Calculated properties

compound	symmetry	method	real dielectric function ε1(633 nm)	imaginary permittivity ε″ at 633 nm
Ti4AuGeN2	P-6m2	r2SCAN meta-GGA	1.2	19
CaYCuZn	P4mm	r2SCAN meta-GGA	-4.0	6.5